thermal ALD of Cu on Cu(111) from Cu(dmap)2, then H2O, doses: 10 Pa for 2 s then 100 Pa for 10 s, with 5 s purges, dmap: 1-dimethylamino-2-propoxide by a mean-field microkinetic model on rev-vdW-DF2 (worse than guessing on published processes) (remark: this model missed its lab check; the precursor already loosens a ligand as it lands; the model has no sink for the precursor's carbon, so any that stays limits growth; unlimited, CVD-like growth from an endless supply of gas) => net Cu atom uptake per ALD cycle at 100 °C 1000 atoms/nm², net Cu atom uptake per ALD cycle at 200 °C 14000 atoms/nm², net Cu atom uptake per ALD cycle at 300 °C 130000 atoms/nm², net Cu atom uptake per ALD cycle at 400 °C 120000 atoms/nm²